Computed values

| formula | space group | case | method | result |
|---|---|---|---|---|
| InGaAl2O6 | C2/m | - | r²SCAN+rVV10 | net magnetic moment μ 0.00 μ_B/atom |
| MgTeO4 | P21/c | - | HSE | net magnetic moment μ 0.00 μ_B/atom |
| LaSeS5 | P1 | - | HSE | calculated smallest valence-to-conduction band separation at the same k-point 1.98 eV; bandgap calculated with spin–orbit coupling (SOC) 1.90 eV |
| Mg2Rh3Bi | P-3m1 | (01-11) surface plane | r²SCAN | surface energy per unit area 1.33 J m-2 |